Formula  System  Theory  Remark  Result
amorphous indium gallium zinc oxide with an atomic ratio of In:Ga:Zn = 3:2:1  O atom (bonded to 2 In and 1 Ga at 1.80 to 2.17 Å), no defects, quench #1  r²SCAN with semicore states  such values missed their lab check; a learned potential made the glass  C_Q (e²qQ/h) of ¹⁷O 5.67 MHz
amorphous In-Ga oxide (In:Ga = 3:1)  In atom (bonded to 5 O; to 6 O without the defect; 2.97 Å from the defect) at an O vacancy holding two H (charge +2; as one H on metal and a hydroxyl; the missing O was bonded to 3 In; nearest metals In at 1.8 Å, In at 2.2 Å, In at 2.3 Å, In at 3.7 Å and In at 3.7 Å)  r2SCAN  such values missed their lab check, which had only other elements; a learned potential made the glass  QCC C_Q for In-115 234 MHz; ηQ 0.61
gaseous Co(C8H5F3NO)3 (C8H5F3NO has SMILES [O-]C(=Cc1ccccn1)C(F)(F)F)  from the crystal with space group P21/c, 4 formula units per primitive cell  rev-vdW-DF2  -  molecular dipole moment 8.26 D; mean Co–O bond distance 1.891 angstrom; mean Co–N bond distance 1.949 angstrom
FeSi-type RuSi  chromium interstitial defect  r2SCAN  a lower state may be missing  unpaired-spin count for q = +4 0.0; unpaired-spin count for q = +3 3; on-site magnetic moment of Cr in the +3 charge state, integrated over the PAW sphere 1.59 μB